First-principles data

Within PBEsol, InAl3N2As2 [P-4m2] is found to have a mass density of 4.724 g/cc, a mean nearest-neighbour distance of 2.163 Å, a unit-cell edge length a of 3.685 Å, a lattice parameter c of 9.674 Å and an average distance from the N site to its 4 nearest neighbors of 2.005 Å.